Computed values

crystal & space group & system & functional & remark & result \\
\hline
amorphous HfO2 with 6.7 F per nm² & - & ligand transfer F* + Ga(CH3)3 → CH3* + GaF(CH3)2, which hands CH3 to a top Hf atom (originally bonded to 5 F and 1 O), 1.19 nm² cell & RPBE//r2SCAN+rVV10 & not checked against measurements; one patch of a glass that a learned potential made; the surface is metastable, as it has a lower form & energy of adsorption before the reaction step (negative if bound) 0.28 eV; reaction energy from the separated reactants to the separated products 0.98 eV; energy change from the separated reactants to the products as adsorbed, desorption not included 0.67 eV; reaction energy of the product desorption step 0.31 eV \\
rhombohedral perovskite lanthanum aluminate & - & (F_O–Ca_La) defect complex, lowest formation energy configuration for each q & HSEsol & rough, as the host's stress is far from linear; the supercell may bias an open shell's anisotropy; depends on the cell's size; not checked against measurements & slope of defect formation energy vs. (001) biaxial tensile strain, charge state +1, Fermi level at VBM 237 meV/%; minimum ∂E_form/∂ε over orientations, uniaxial tension along [100] with lateral relaxation, charge state +1, Fermi level at Ev 13 meV/%; max ∂E_form/∂ε for [100] uniaxial stress, tension positive, maximum taken over orientations, charge state q = +1, εF = VBM 101 meV/% \\
wurtzite gallium nitride & - & (H_i–In_Ga) defect complex, q = -1 & DFT-r2SCAN & such values missed their lab check, which had only other elements & Ga 2p core-electron binding energy shift ΔCEBE referenced to defect-free bulk (initial-state model, mean of 2 atoms at a distance of 2.3 Å from the defect centre) -0.69 eV; Ga 2p core-electron binding energy shift ΔCEBE referenced to defect-free bulk (initial-state model, mean of 2 atoms at a distance of 2.8 Å from the defect centre) -0.36 eV; Ga 2p core-electron binding energy shift ΔCEBE referenced to defect-free bulk (initial-state model, mean of 2 atoms at a distance of 3.4 Å from the defect centre) -0.45 eV; Ga 2p XPS binding energy shift from the pristine host (initial-state approximation, one atom 3.5 Å away from the defect center) -0.32 eV \\
bare InAs(110) & - & reaction AlMe3 → AlMe2* + Me* (dissociative adsorption), 1.57 nm² cell & HSE06-D3(BJ)//r2SCAN+rVV10 & not checked against measurements & energy of adsorption before reaction, with negative values for bound states -1.40 eV; overall reaction energy, from the separated reactants to the product -1.29 eV; reaction energy for the lowest-energy site found, from separated reactants to product -1.30 eV \\
Ag at the coincidence interface of Ru(0001) with N-terminated TiN(111) & - & one solute atom per 1.01 nm², matched at 16:13 surface cells, rotated by 13.9°, TiN strained by 0.3% and 0.3% & DFT-PBEsol & not checked against measurements; an idealized interface, with no sites tried inside the TiN & min E_seg vs. substitutional solute in bulk Ru (E_seg < 0: segregation favored) -0.73 eV \\
β-Si3N4(0001) with 6.0 NH2 and 6.0 NH per nm² & - & band of the N-H stretch of NH bonded to two Si (one mode per cell) at the reacting site after the step N-H* + HfI4 → N-HfI3* + HI, 1.5 nm² cell & DFT-PBEsol & the product may have lower forms & mean length of the bonds involved in the stretch 1.024 Å \\
polar orthorhombic HfO2 (space group Pca2_1) with 6.25% of the cations replaced by Mg and 12.5% by Ta & - & zero external stress, single Hf26Ta4Mg2O64 SQS cell, concerted ferroelectric switching via tetragonal geometry & r2SCAN+rVV10 & the tetragonal structure is distorted & transition-state cell volume normalised by the number of cation sites 33.03 Å^3; computed energy gap (at the transition state) 4.06 eV \\
Mo & Im-3m & cleavage through a sheet of Si on Mo sites in the (100) plane, 2.52 Si per nm² or 1 per 4 primitive cells of the plane, neutral cell, cut between atomic planes 1.58 Å apart & DFT-r2SCAN & not checked against measurements; r2SCAN probably overstates the clean faces' magnetism & change in rigid work of separation per Si atom relative to the pure crystal -1.55 eV; maximum traction under rigid separation 40.9 GPa; relative shift of the maximum traction from the pure-crystal value -4.5 % \\
In interstitial near the amorphous Al2O3/amorphous InGaZn4O7 interface & - & 1.6 Å past interface 2 into the amorphous InGaZn4O7, for q = +3 bound to 5 O, for q = +1 bound to 4 O + 1 Zn & TASK & one site in one model; shallow levels aren't counted; includes a wider rearrangement of the stack; the defect moves or rebonds away from this site; its depth differs with its charge & stable charge state q at EF = EV (amorphous InGaZn4O7) 3 e; thermodynamically stable charge state for EF at the a-InGaZn4O7 CBM 1 e \\
hydrogenated amorphous silicon carbide (a-SiC:H, 42 at.% H, Si40C44H60 cell) & - & reaction Si-CH3 + CH3OH → Si-OCH3 + CH4 of one molecule with one Si-CH3 bond, arithmetic mean across 3 typical bonds & r2SCAN on r2SCAN+rVV10 geometries & the same calculation in r2SCAN+rVV10 missed its lab check on reaction energies; the glass is a bond-switching model & overall reaction energy from the separated molecule and glass to the reacted glass and gaseous by-product (negative if exothermic) -1.18 eV \\
zincite (zinc oxide) & - & (H_i–In_Zn) defect complex, spin state with total moment 1 μB for defect charge +1 and 0 μB for defect charge 0, metastable form of the defect at charge 0 & DD-r2SCAN & one charge is never the lowest (negative U); the pair isn't bound at some charges & configuration-coordinate difference ΔQ between the q = +1 and q = 0 equilibrium geometries 2.51 amu^½ Å; max. atomic displacement, +1/0 0.29 Å \\
the aqueous cleavage of the Ta-O bond of TaO(OH)2-OTaO(OH)2 (a cluster model of Ta2O5) by H3PO4 & - & no further explicit waters, etchant at 1 mol/L, an alternative to the lowest path found, a path on which the metal first binds the new group & ωB97M-V/C-PCM//B3LYP-D4 & this method missed its lab check; the metal has fewer neighbors than in many solids, so may react far more easily than its film; the metal may hold too few waters; ωB97M-V's barriers on metals are below measured ones; forms with a further bridge, which can be much lower, were left out & activation free energy at 25 °C (largest rise from the reactants or any earlier minimum) 100.1 kJ/mol \\
Ni(EtCp)2 adsorbed on Al/Ni-terminated NiAl(110) precovered with 21.9 Ni per nm² & - & 1.64 nm² cell & RPBE//rev-vdW-DF2 & the same calculation in rev-vdW-DF2 missed its lab check on clean surfaces; the program warned about an electronic state; it binds differently on the clean surface & adsorption energy difference from the bare surface (positive if weaker) -0.74 eV \\
Nb_3 on TiN(111):O, with O in all sites of the next N layer & - & - & r2SCAN+rVV10 & an idealized termination; this method missed its lab check; reactions weren't searched for, so a lower one may exist & energy difference E(surface bonds broken) − E(lowest intact form) -1.54 eV \\
zinc-blende gallium phosphide & F-43m, cubic & Ga_P, net spin moment: 2 μB for charge 0, 1 μB for charge -1 & DFT-HSE06 & the spin is unsure; such energies were too low in their lab check & photon energy of vertical emission on electron capture at charge 0, if radiative 1.11 eV; E_opt (vertical), electron photoionization to the conduction band from charge -1 1.66 eV; vertical emission energy for radiative hole capture at charge state -1 0.60 eV; vertical valence-band-to-defect transition energy, initial charge 0 1.15 eV \\
orthorhombic nickel monosilicide & Pnma, orthorhombic & F-O pair (F off-centre on a vacant Si site and O off-centre on a vacant Ni site), MnP type structure, 96-site supercell, 4.47 Å apart, on lattice sites 4.04 Å apart, sharing no host neighbours, F beside 3 Ni, O beside 3 Si & DFT-r2SCAN & - & change in relaxation volume upon pair formation -0.4 Å^3; maximum host-atom displacement 0.31 Å; Bader charge on F -0.74 e; shortest F-Ni interatomic distance 2.04 Å; off-centre shift of fluorine relative to its lattice site 0.58 Å; Bader charge on O -1.73 e \\
amorphous In-Ga oxide (In:Ga = 2:1) & - & In atom (with a share of the trapped electrons; neighbours O at 2.14, 2.19, 2.23, 2.27 and 2.44 Å; nearest metal Ga at 3.14 Å; 2.06 Å from the defect) at an O vacancy (charge 0; the missing O was bonded to 2 In and 2 Ga; nearest metals Ga at 1.6 Å, In at 2.1 Å, Ga at 2.2 Å, In at 2.4 Å and Ga at 3.4 Å) & DFT-r2SCAN & such values missed their lab check, which had only other elements; a learned potential made the glass; the structure isn't a minimum in HSE06; the sign means little, as η is near 1 & ¹¹⁵In NQCC (C_Q) 115 MHz; asymmetry ηQ of the quadrupole coupling tensor 1 \\
Zr-O bond-breaking reaction in wet etching of Zr silicate by aqueous HF (cluster model Zr(OSiH3)2(OH)-OSiH3) & - & extra explicit waters: 3, etchant: 1 M, path: new group binds to the metal first & LC-ωPBE-D3(BJ)/SMD//B3LYP-D4 & this method missed its lab check; includes the metal's uptake of water; the metal may hold too few waters; forms with a further bridge, which can be much lower, were left out & Gibbs free energy of the reactant complex relative to the separated reactants at 25 °C -44.9 kJ/mol; Gibbs energy of activation Δ‡G for TS1 measured from the isolated reactants (formation of the Zr-F bond, 25 °C) 0.6 kJ/mol; free energy of intermediate 1 (bond not yet cleaved, new ligand other than water bound to the metal) at 25 °C with respect to the separated reactants -67.9 kJ/mol; Gibbs free energy change from the isolated reactants to the second transition state (involving 2 H transfers) at 25 °C -38.3 kJ/mol; second-intermediate free energy referenced to the free reactants (bond not yet broken, entering group other than water bonded to the metal, 25 °C) -45.2 kJ/mol; ΔG(TS3, Zr–O cleavage) vs. separated reactants at 25 °C -14.1 kJ/mol \\
gas-phase protolysis MoH2Cp2 + HBr → MoHCp2Br + H2 & - & - & PBE0-D3(BJ)//ωB97X-D3(BJ) & the same calculation in ωB97M-V missed its lab check on transition metals' reaction enthalpies & reaction enthalpy ΔHr (298 K) -65.1 kJ/mol \\
In-Ga-Zn oxide (amorphous, 1:3:2 metal atomic ratio) & - & Zn atom (bonded to 4 O; 2.59 Å from the defect) at interstitial H (charge -1; as H on metal; nearest metals Zn at 1.8 Å, In at 2.0 Å, Zn at 2.6 Å, Ga at 2.8 Å and Ga at 2.9 Å) & DFT-r2SCAN & not checked against measurements; a learned potential made the glass; usually not the lowest form at this charge; without the cell's charged background, about 0.2 eV higher per unit of positive charge; with the core hole its sign may differ & initial-state ΔBE(Zn 1s) vs. the Zn mean in the defect-free film 0.15 eV; change in the atom's initial-state Zn 1s binding energy on introducing the defect -0.09 eV \\
5-coordinate surface site on α-AlF3(01-12) & - & ligand transfer F* + SiCl3(CH3) → Cl* + SiFCl2(CH3), which hands Cl to a top Al atom (originally bonded to 5 F), simulation cell with a 1.92 nm² cross-section parallel to the surface & ωB97M-V//r2SCAN+rVV10 & not checked against measurements & energy of adsorption before the reaction step (negative if bound) -0.84 eV; energy change from the separated reactants to the products as adsorbed, desorption not included -0.83 eV \\
non-crystalline In-Zn oxide of metal composition In:Zn = 1:2 & - & O atom (bonded to 2 In and 2 Zn; 3.74 Å from the defect) at interstitial H (charge +1; as a hydroxyl; nearest metals Zn at 2.5 Å, In at 2.6 Å, Zn at 2.6 Å, Zn at 2.6 Å and In at 3.0 Å) & DFT-r2SCAN & such values missed their lab check; a learned potential made the glass; includes a lasting rearrangement of the glass & ¹⁷O quadrupolar coupling constant C_Q -2.90 MHz; asymmetry ηQ of the quadrupole coupling tensor 0.30 \\
Si-Ge bond breaking by OH⁻(aq) in SiGe modeled as a SiH2(GeH3)-GeH3 cluster & - & plus 4 explicit H2O, etchant conc. 1 M, proceeding directly with no adduct on a path other than the lowest found & r2SCAN-D4/SMD//B3LYP-D4 & this method missed its lab check; ωB97M-V's barriers for Ge and SiGe are far above those from measured etch rates & activation free energy at 25 °C (largest rise from the reactants or any earlier minimum) 56.5 kJ/mol \\
H/Ge(001)-(2×1) & - & reaction GeH3SiH3(g) + H* → GeH3* + SiH4(g) (exchange with a surface group; the two bonds swap partners) at a surface Sn atom next to Ge, cell cross-section 2.56 nm² parallel to the surface & r2SCAN+rVV10 & not checked against measurements & ΔE‡ (from the adsorbed state) 1.68 eV; relative energy of the transition state (zero = separated reactants) 1.33 eV; overall energy barrier including desorption (largest rise from any state to a later one) 1.68 eV \\